{"compound": "α-cristobalite SiO2(101) with 4.9 single silanols per nm²", "system": "band of the bend of CH bonded to two C and Ru (mixed with the C-C stretch of CH bonded to two C and Ru; the 4th highest in wavenumber of 6 such; 2 modes per cell) at the reacting site before the step O-Ru(C5H5)(CO)2* + H2O → O-Ru(OH)(CO)2* + CpH (earlier: RuCpEt(CO)2 binds at O-H and loses Et as C2H6), 1.6 nm² cell", "method": "r2SCAN+rVV10", "contribution of the assigned motion to the band [%]": 53}